formula & space group & case & theory & remark & result \\
\hline
PoGa$_2$Te$_4$ & I4/m & - & r2SCAN & - & average volume per atom 33.6 Å³ per atom \\
Ba2CuAgC & P4/mmm & - & MACE-MPA-0 (machine-learned potential) & without LO-TO splitting & highest optical phonon frequency at Γ 514 cm⁻¹ \\
InAlAsBi & P222$_1$ & same cell size and shape as InAlAsSb & PBEsol & without LO-TO splitting & highest optical phonon frequency at Γ 338 cm⁻¹ \\
LiMoOsGa & F$\bar{4}$3m & - & PBEsol & - & electronic DOS in a window of about ±0.2 eV centered on the Fermi energy 0.135 states/eV per atom; modulus of rigidity (Hill average) 85.56 GPa; E$_{VRH}$ 225.4 GPa; elastic modulus C$_{11}$ 268.0 GPa; elastic modulus C$_{12}$ 174.4 GPa; elastic modulus C$_{44}$ 128.0 GPa \\
CuNi$_2$Al$_3$ & P4/mmm & - & PBEsol & - & formation energy per atom -0.54 eV per atom \\
LiAlS2 & P-3m1 & - & B1WC & - & calculated energy gap 3.72 eV \\
TiNb$_2$Co & Imm2 & - & r2SCAN & - & electronic DOS in a window of about ±0.2 eV centered on the Fermi energy 0.967 states/eV per atom; Fermi velocity averaged over the Fermi surface 2.862 10⁵ m/s; spin polarisation in the vicinity of the Fermi level 20.89 %; max. atomic spin moment m$_s$ 1.522 μ_B \\
HfSe & F$\bar{4}$3m & - & r2SCAN & - & calculated energy gap 0.00 eV \\
BaSn$_2$Te$_3$ & C2/c & - & PET-OMat-S (machine-learned potential) & - & bulk modulus K 14 GPa \\
Mn2CoAl & F-43m & +1.5% shear strain between [110] and [001] & r2SCAN & - & lowest zone-center optical phonon frequency (negative if imaginary) 162.8 cm⁻¹ \\
Cs2Cd3Zr2S8 & P-1 & - & r2SCAN & doubtful & average electron effective mass 1.98 m_e \\
MnCoNi$_4$ & Pmm2 & under 10 GPa & r2SCAN & - & lattice parameter a 2.491 Å; unit cell dimension b 3.434 Å; c lattice constant 7.424 Å; mass per unit volume 9.116 g/cm^3; mean nearest-neighbor separation 2.428 Å; minimum first-shell distance around Mn 2.482 Å \\